Computed values

alpha-TiCl$_{3}$; LDA; density of states within about 0.4 eV of the Fermi level 0.657 states/eV per atom; spin polarisation near the Fermi level 83.56 %; largest spin moment on one atom 1.014 μB
TiVP4O14 (P1); PBE; mean distance from Ti to its 6 nearest neighbours 1.958 Å